First-principles data

## dissociation of adsorbed N2O into adsorbed NO and N on PF3-precovered Rh(111) (3.0 PF3 per nm²), supercell area of 1.01 nm²
harmonic transition-state theory on optB88-vdW//rev-vdW-DF2 results
remark: the same calculation in rev-vdW-DF2 missed its lab check on clean surfaces' barriers; the saddle is mainly another motion than the bond's breaking
log10 of the forward rate constant in s⁻¹ (200 °C): 10.8
log10 of the forward rate constant in s⁻¹ (300 °C): 11.0
log10 of the forward rate constant in s⁻¹ (400 °C): 11.1
log10 of the backward rate constant in s⁻¹ (300 °C, per site at unit coverages): -3.8
log10 of the reaction probability per collision from the gas (300 °C, if the layer doesn't block it): -0.2

## step Ru(acac)2(CO)2* → Ru(acac)2(CO)* + CO* on the (0001) face of ruthenium precovered by 13.2 Al atoms per nm², 1.59 nm² cell, acac: acetylacetonate
harmonic transition-state theory on r2SCAN+rVV10//rev-vdW-DF2 results
remark: the same calculation in rev-vdW-DF2 missed its lab check on clean surfaces' barriers; the surface itself rearranges; the barrier may be far too high, as the path may not begin at the reactant's lowest pose; the search may have missed a lower arrangement of the layer; may be too fast, as any rise to the separated fragments isn't counted
log10 of the forward rate constant in s⁻¹ (200 °C): -5.9
log10 of the forward rate constant in s⁻¹ (300 °C): -2.5
log10 of the forward rate constant in s⁻¹ (400 °C): -0.1